Computed values

Within HSE06, CaB5O7F3 (Cmc21) is found to have a calculated energy gap of 8.78 eV.